Simulation summary

AlTi4Sb, thin film exposing the (110) face, about 10 Å thick (on the ordered crystal's own axes)
functional: DFT-PBEsol
average DOS within approximately ±0.2 eV of the Fermi level: 1.321 states/eV per atom

orthorhombic SnCdPbTe3(100) surface (Imm2), 4.4 Å film
functional: DFT-r2SCAN
remark: doubtful: the k-points may have missed a band edge, or a crossing of bands
calculated smallest valence-to-conduction band gap at the same k-point: 1.618 eV

orthorhombic Ga5In3P2Sb6 (Pmm2), As_P (next to 2 Ga and 2 In), 1 in 4
functional: DFT-HSE06
remark: doubtful: it includes the strain energy of another functional's geometry
ΔE_sub: -0.2 eV

tetragonal Ga2WHf2(100) surface (P4/mbm), 10.3 Å film
functional: v2-sregTM
average DOS within approximately ±0.2 eV of the Fermi level: 0.886 states/eV per atom